Calculated properties

Ti atom inserted into amorphous Al3O3N, charge: +3, configurational average over supercells by HSE06 on r2SCAN geometries (remark: not checked against measurements; a learned potential made the glass; a lower path may be missing; the glass settles at the lowest site, which raises the barrier) → barrier to migrate 10 Å from its lowest site 3.32 eV
wurtzite AlN (P63mc), (Zr_Al–Y_Al) defect complex, charge -1, spin 1, about Cs symmetry, nucleus: Zr with 5 N at 2.10 to 2.79 Å, part of the defect and with the most spin by PBEsol on HSE06 geometries (remark: hardly checked against measurements for such a metal; sensitive to the k-mesh; much of the isotropic part may be the PAW potential's error; the isotropic part is numerically unsure by about 3 MHz; the orbital term is left out, and may be large; the isotropic part lacks core polarization) → isotropic ⁹¹Zr hyperfine coupling a 2.78 MHz
gas-phase dissociative ionization e⁻ + Co(CO)2(NO)(py) → Co(CO)2(py) + NO⁺ + 2 e⁻, py: pyridine by B2GP-PLYP-D3(BJ)//ωB97X-D3(BJ) (remark: not checked against measurements; spin-contaminated) → thermochemical threshold energy at 0 K 11.44 eV
amorphous In-Ga-Zn oxide (In:Ga:Zn = 10:1:1), In atom (bonded to 5 O; 2.56 Å from the defect) at interstitial H (charge -1; as a hydroxyl; nearest metals Ga at 2.4 Å, In at 2.6 Å, In at 2.7 Å, In at 2.7 Å and In at 3.2 Å) by LAK on r2SCAN geometries (remark: such values missed their lab check, which had only other elements; a learned potential made the glass; metals trap two of the electrons, and in HSE06 such forms are almost never as stable as charge +1; includes a lasting rearrangement of the glass) → quadrupole coupling C_Q of ¹¹⁵In 200 MHz
wurtzite GaN (P63mc), (V_N–Li_Ga) defect complex, charge 0, spin 1/2, about Cs symmetry, nucleus: Ga with 3 N at 1.90 to 1.91 Å, with the most spin, mean of 2 alike by hybrid DFT (HSE06) (remark: this charge is never the stable one; the isotropic part lacks core polarization) → isotropic ⁶⁹Ga hyperfine coupling a 197 MHz, axial ⁶⁹Ga hyperfine coupling b (A∥ = a + 2b) 37.4 MHz
CH2CH2C(O)CHCCCH* fragmentation step giving CH2CH2CO* + CHCCCH* on an Ir(100) slab by rev-vdW-DF2 (remark: close to its periodic image, so may depend on the cell's size; the barrier may be too low, as DFT didn't follow the whole path) → C-C distance in the transition state (breaking bond) 1.99 Å, magnitude of the transition state's imaginary frequency (rigid slab) 309 cm-1, net Bader charge on the adsorbate in the transition state -0.93 e, zero-point correction to the forward barrier -0.05 eV
alpha-cristobalite SiO2 (101) surface carrying 4.9 × 10¹⁴ single silanols/cm², band of the Si-O stretch of OH bonded to Si (the lower in wavenumber of 2 such; 2 modes per cell) at the reacting site after the step O-SiMe3* + Sn(NMe2)4 → O-Sn(NMe2)3* + SiMe3(NMe2) (earlier: SiMe3(NMe2) binds at O-H and loses NMe2 as HNMe2), cell area 1.6 nm² by rev-vdW-DF2 (remark: the product may have lower forms) → mean length of the stretching bonds 1.642 Å
amorphous Si3N4 with 4.3 F and 4.3 NH per nm², etch step (*N)2(*NH)SiF + CHF3(g) → (*N)2SiF2 + *NH(CHF2) (CHF3 breaking the Si-N back bond (to *NH)), at the Si that starts bonded to F at 1.59, N at 1.69, N at 1.80 and N at 1.84 Å, whose 1.69 Å bond breaks, 1.16 nm² cell by RPBE//r2SCAN+rVV10 (remark: r2SCAN+rVV10 missed its lab check on barriers; a state is metallic, and so sensitive to the k-mesh; a structure isn't fully relaxed; its edge-sharing tetrahedra may be unusually reactive; one patch of a glass that a learned potential made; one site of one small amorphous model; other bonds change too; the surface is metastable, as it has a lower form) → activation barrier (from the adsorbed state) 2.29 eV, transition-state energy (relative to the separated reactants) 2.41 eV, reverse barrier 4.60 eV, overall barrier (largest rise from any state to a later one) 2.41 eV
amorphous indium-zinc oxide (2:1 In:Zn), O atom (bonded to 1 In and 3 Zn; 3.43 Å from the defect) at an O vacancy (charge +2; the missing O was bonded to 4 In; nearest metals In at 2.4 Å, In at 2.5 Å, In at 2.5 Å, In at 2.7 Å and Zn at 3.5 Å) by DFT (r2SCAN) (remark: such values missed their lab check; a learned potential made the glass; the sign means little, as η is near 1) → quadrupole coupling C_Q of ¹⁷O 1.46 MHz, field-gradient asymmetry η 0.93
amorphous Ga2O3 (a-Ga2O3), Ga atom (bonded to 4 O; 3.36 Å from the defect) at an O vacancy holding one H (charge +1; as H on metal; the missing O was bonded to 3 Ga; nearest metals Ga at 1.9 Å, Ga at 1.9 Å, Ga at 2.2 Å, Ga at 3.2 Å and Ga at 3.4 Å) by DFT (r2SCAN) (remark: not checked against measurements; a learned potential made the glass; without the cell's charged background, about 0.2 eV higher per unit of positive charge; with the core hole its sign may differ) → initial-state Ga 1s binding-energy shift (relative to its element's mean in the defect-free film) 0.44 eV, initial-state Ga 1s binding-energy shift (relative to the same atom without the defect) 0.28 eV
amorphous multicomponent oxide with In, Ga and Zn cations in a mole ratio of 1:1:2, O atom (bonded to 2 In and 1 Ga; 3.67 Å from the defect) at interstitial H (charge -1; as a hydroxyl; nearest metals Zn at 2.4 Å, In at 2.6 Å, In at 2.7 Å, Ga at 2.9 Å and Zn at 2.9 Å) by DFT (r2SCAN) (remark: such values missed their lab check; a learned potential made the glass; it may ionize in a larger cell; metals trap two of the electrons, and in HSE06 such forms are almost never as stable as charge +1; includes a lasting rearrangement of the glass) → quadrupole coupling C_Q of ¹⁷O 3.65 MHz, field-gradient asymmetry η 0.77
the gas-phase ligand exchange In(CH3)3 + SiF4 → In(CH3)2F + SiF3CH3 by ωB97X-D3(BJ) → In-C distance (reacting bond in the first reactant) 2.15 Å, In-C Mayer bond order (reacting bond in the first reactant) 1.03, Hirshfeld charge on the In in the first reactant 0.60 e, Si-F distance (reacting bond in the second reactant) 1.57 Å, Si-F Mayer bond order (reacting bond in the second reactant) 1.20, Hirshfeld charge on the Si in the second reactant 0.69 e
clean Co(0001) single-crystal surface, ordered monolayer of the phosphonic acid C10H6F17O3P (R-PO(OH)2 → RPO3* + H2, R = 1H,1H,2H,2H-perfluorodecyl), surface density 3.81 molecules per nm², 2 in each cell by r2SCAN+rVV10 on rev-vdW-DF2 geometries (remark: not checked against measurements; uncertain by about 0.2 μB) → change in the ferromagnetic slab's spin moment on coating 0.8 μB per molecule
ZrO2 on Al2O3 (both amorphous), O atom (bonded to 4 Al at 1.75 to 2.22 Å; 3.0 Å from the defect's centre; 2.2 Å into the amorphous Al2O3 from the interface) at an O vacancy (charge +2; 3.0 Å into the amorphous Al2O3 from the interface) in a stack by PBEsol ΔSCF on HSE06 geometries (remark: atoms' shifts narrowly missed their lab check; one small model of the interface; includes a wider rearrangement of the stack) → core-level O 1s binding-energy shift (relative to the same atom without the defect) 0.85 eV, initial-state part of the O 1s shift (relative to the same atom without the defect) 0.92 eV, final-state (screening) part of the O 1s shift (relative to the same atom without the defect) -0.07 eV
rutile SnO2 (P42/mnm), (Ga_Sn–Ga_Sn) defect complex, charge -1, spin 1/2, about Cs symmetry, nucleus: Ga with 6 O at 1.92 to 2.17 Å, part of the defect, 2.17 Å from the atom with the most spin by r2SCAN on HSE06 geometries → quadrupole coupling eQVzz/h of ⁶⁹Ga -9.59 MHz, net spin on the atom (in its Voronoi cell) -0.007 electrons
SiH3 adsorbed on Ni/Si-terminated NiSi(111) precovered with 1.9 Me-amd per nm², 1.54 nm² cell, Me-amd: N,N'-dimethylacetamidinate by optB88-vdW//rev-vdW-DF2 (remark: the same calculation in rev-vdW-DF2 missed its lab check on clean surfaces; the layer rearranges into a higher form than its reference, and a lower one may exist; the search may have missed a lower arrangement of the layer) → formation energy (against SiH4(g) and H2(g)) -0.71 eV
initially unpassivated ZrN(100) with fluorine adsorbed to an areal density of 9.5 atoms/nm², reaction HF(g) → F(surface) + 1/2 H2(g), 0.84 nm² surface cell by RPBE//r2SCAN+rVV10 (remark: not checked against measurements; a rebuilt layer, which a real surface needn't reach; its electronic state is in doubt) → mean reaction energy (from zero up to this coverage) -1.69 eV
amorphous Al2O3 between W(110) electrodes with 6.2 more O per nm², O atom (bonded to 1 Si at 1.66 Å and 3 Al at 1.96 to 2.05 Å; bonded to the added Si; 3.2 Å into the amorphous Al2O3 from the electrode's outer plane) at Si on Al's site (3.1 Å into the amorphous Al2O3 from the electrode's outer plane) in a stack by DFT (r2SCAN) (remark: one small model of the interface; the stack has a lower, rebuilt form; includes a wider rearrangement of the stack) → Bader charge of O (ground state) -1.75 e, gain of electrons on the atom with a core hole (in the bands within about 1 eV of the Fermi level) 0.00
wz-GaN:Mg,Sn with 16.7% Mg and 16.7% Sn as percentages of all cation sites, zero stress, single Ga32Mg8Sn8N48 SQS, homogeneous polarization switching via the nonpolar h-BN-like phase by HSE06 on r2SCAN+rVV10 geometries (remark: not checked against measurements) → switching barrier 352.5 meV per formula unit
rhombohedral MoS2, point defect Rh_Mo by r2SCAN+rVV10 (remark: this charge state isn't settled) → distance from the Rh atom to its nearest neighbour, S (charge -1) 2.28 Å, displacement of the Rh atom from the lattice site (charge -1) 0.56 Å
amorphous gallium-zinc oxide (1:1 Ga:Zn), Ga atom (bonded to 4 O; 3.41 Å from the defect) at an O vacancy holding two H (charge 0; as two H on metals; the missing O was bonded to 2 Ga and 1 Zn; nearest metals Ga at 1.8 Å, Ga at 1.9 Å, Zn at 2.4 Å, Zn at 2.6 Å and Ga at 3.4 Å) by DFT (r2SCAN) (remark: not checked against measurements; a learned potential made the glass; includes a lasting rearrangement of the glass; with the core hole its sign may differ) → initial-state Ga 1s binding-energy shift (relative to its element's mean in the defect-free film) 0.58 eV, initial-state Ga 1s binding-energy shift (relative to the same atom without the defect) 0.16 eV
GaAl3P4 (P-43m), point defect Cr_i, chemically ordered alloy, growth conditions giving the lowest formation energy, Δμ(Cr) = -0.19 eV with respect to elemental Cr by r2SCAN with HSE06 band edges (remark: a lower state may be missing; not checked against measurements) → formation energy with Fermi level at valence band top (charge +2) 0.29 eV, formation energy with Fermi level at valence band top (charge +1) 0.52 eV, formation energy with Fermi level at valence band top (charge 0) 2.76 eV, formation energy with Fermi level in mid gap 1.67 eV
the 180° domain wall on (21-30) in wurtzite CuBr, an IDB* with a kink every 2½ cells, whose step moves those kinks, at -3% biaxial strain across the polar axis by HSE06 on r2SCAN+rVV10 geometries (remark: not checked against measurements; the cell's two walls may interact; the functionals may have ended in unlike forms of the wall; a lower form on the path isn't counted) → wall energy 212.5 mJ/m²
bare Si0.5Ge0.5(100), with buckled dimers (p(2×2)), Cl atom (bonded to Si of the surface) of reacted Si2Cl6 (split into Cl5Si2 (on Ge) and Cl (on Si)), coverage 0.82 per nm² by r2SCAN+rVV10 (remark: one random arrangement of the alloy; other products may be lower) → bond length Cl-Si (to the surface) 2.08 Å, height above the adsorbate-free surface's top heavy atom 1.5 Å
O vacancy near the interface of orthorhombic HfO2(100) on amorphous Al2O3, layer: amorphous Al2O3, distance from interface 2: 0.1 Å, bonded atoms: 2 Al + 2 Hf by TASK (remark: one site in one model; a lower structure may be missing; the same calculation in HSE06 missed its lab check) → transition level above valence band of orthorhombic HfO2 (+2/0) 3.98 eV
O interstitial in amorphous In-Ga-O (In:Ga = 2:1) by HISS (remark: a learned potential made the glass; not checked against measurements; it may sooner change its charge at most sites; a lower hop is often missed) → standard deviation over sites of the lowest single-hop barrier (charge 0, the O-O bond passes to another pair of O) 0.36 eV
CH3CCCHCCHCH* dissociation into CHCHCCHC* and CH3C* on the Co/Si-terminated CoSi2(110) surface by harmonic transition-state theory on rev-vdW-DF2 (remark: this method missed its lab check on barriers) → log10 of the forward rate constant in s⁻¹ (200 °C) 0.9, log10 of the forward rate constant in s⁻¹ (300 °C) 2.8, log10 of the forward rate constant in s⁻¹ (400 °C) 4.2, log10 of the backward rate constant in s⁻¹ (300 °C, per site at unit coverages) 3.1
gas-phase dissociative electron attachment e⁻ + CrO2H(OiPr) → Cr(O)H(OiPr) + O⁻ by CCSD(T)//ωB97X-D3(BJ) (remark: not checked against measurements; some of this molecule's thresholds have a large triples correction) → thermochemical threshold energy at 0 K 3.86 eV
IrAl (Pm-3m), vacancy-mediated migration of Ge, replacing iridium, with an iridium-site vacancy as its partner by optB86b-vdW on r2SCAN geometries (remark: not checked against measurements; an upper bound; activation energies built on it missed their lab check) → migration barrier (in all three dimensions) 4.19 eV, top of the highest hop in which the guest moves (above the lowest guest-vacancy pair) 1.10 eV
a layer of atomic F on the Al-terminated Al3Ti(110) surface, 5.7 F atoms/nm² by rev-vdW-DF2 (remark: this method missed its lab check on pure metals) → mean adsorption energy per F atom (F taken from gaseous HF minus ½ H2, negative if exothermic) -1.60 eV
NbSi2 (P6222), point defect Sb_Si, Δμi ≤ 0 and vacancy E_f ≥ 0 as the only bounds on the rich limits, no limits from other compounds by PBEsol on r2SCAN geometries (remark: not checked against measurements) → solution energy (Nb-rich, Sb from bulk Sb) 0.52 eV, solution energy (Si-rich, Sb from bulk Sb) 1.51 eV
amorphous indium-gallium oxide (3:1 In:Ga), O atom (neighbours In at 2.14 Å (which has 4 O), In at 2.21 Å (6 O), In at 2.27 Å (5 O), In at 2.27 Å (6 O); 2.16 Å from the defect) at an O vacancy (charge +2; the missing O was bonded to 3 In and 1 Ga; nearest metals In at 2.1 Å, In at 2.2 Å, In at 2.6 Å, Ga at 2.6 Å and In at 3.6 Å), 1 eV broadening, energies calibrated against the measured ZnO peak by r2SCAN with half a core hole (remark: not checked against measurements; a learned potential made the glass) → peak cross-section of the O K-edge absorption (1st of 2 peaks) 1.30 Mb, peak cross-section of the O K-edge absorption (2nd of 2 peaks) 1.19 Mb